| Compound | Case | Theory | Remark | Result |
|---|---|---|---|---|
| amorphous Ru$_{80}$P$_{20}$ with one Ru atom replaced by B | averaged over sites | RPBE on r2SCAN geometries | not checked against measurements; a learned potential made the glass; some hops differ from the host atom's; sites were chosen for an easy hop of the host's atom | binding energy of the solute–V_Ru pair at neighbouring sites (positive = bound) 0.04 eV |
| the reaction Al(CH3)3F* → Al(CH3)3* + F* on Pt(111) | - | rev-vdW-DF2 | this method missed its lab check; a bond is so stretched that an adsorbate may be little more than its pieces; the top lies below the separated reactants or products | transition-state energy relative to the adsorbed reactant 1.63 eV |
| hydroxylated m-HfO$_{2}$(-111) with 2.3 terminal and 2.3 bridging OH groups per nm² | reaction O-H* + InMe3 → O-InMe2* + CH4 (first ligand exchange), surface cell area 1.31 nm² | transition-state theory on rev-vdW-DF2//r2SCAN+rVV10 | r2SCAN+rVV10 missed its lab check on barriers | base-10 logarithm of the rate constant (s⁻¹) at 300 °C, with the adsorbed state as the initial state 8.3; base-10 logarithm of the rate constant (s⁻¹) at 400 °C, with the adsorbed state as the initial state 9.0 |
| anatase TiO2 with 4 Sb for Ti and 1 Ti vacancy in 16 formula units | lowest arrangement found, stress-free, space group P1, the ideal anatase cell's axes a ≤ b, single domain at 0 K and fixed strain | PBEsol | the same calculation in r2SCAN+rVV10 missed its lab check | large-signal ε$_{r}$ (E ∥ b, ±1 MV/cm) 41.1; b-axis induced polarization at E = 1 MV/cm (stiffer bias polarity) 3.48 μC cm⁻²; stored energy density at 1 MV/cm along the b axis for the stiffer field polarity 1.71 J/cm³; induced polarization along b at 1 MV/cm for the field polarity with the larger response 3.62 μC cm⁻²; stored energy density U under an electric field of 1 MV/cm in the more polarizable sense along b 1.80 J/cm³ |